Simulation summary

## InGaZnO4 (amorphous), Ga atom (bonded to 4 O; 2.66 Å from the defect) at interstitial H (charge -1; as a hydroxyl; nearest metals In at 2.5 Å, Ga at 2.6 Å, Ga at 2.7 Å, In at 2.8 Å and Ga at 2.9 Å)
r2SCAN results
remark: not checked against measurements; a learned potential made the glass; metals trap two of the electrons, and in HSE06 such forms are almost never as stable as charge +1; without the cell's charged background, about 0.2 eV higher per unit of positive charge; with the core hole its sign may differ
Ga 1s BE shift (initial state only) vs. mean Ga BE of the defect-free film: -0.03 eV
Ga 1s binding energy shift in the initial-state approximation, relative to the same atom without the defect: 0.23 eV